First-principles data

At the r2SCAN level, diffusion of the C_Si-V_Si complex in Si (path: the lowest for long-range travel, charge 0) (remark: a change of spin could lower the barrier) shows a migration barrier of 2.61 eV.
According to r2SCAN, interstitial H (H_i) diffusion in zinc-blende ZnS (path: the lowest for long-range travel, charge +1) (remark: not checked against measurements) has a migration barrier of 0.62 eV, a migration volume (positive if pressure raises the barrier) of -5.6 Å³, a slope of the migration barrier with tensile biaxial strain in the (001) plane (minimum over orientations) of 1 meV/%, a slope of the migration barrier with tensile biaxial strain in the (001) plane (maximum over orientations) of 64 meV/%, a slope of the migration barrier with tensile strain under uniaxial stress along [110] (minimum over orientations) of 1 meV/% and a slope of the migration barrier with tensile strain under uniaxial stress along [110] (maximum over orientations) of 62 meV/%.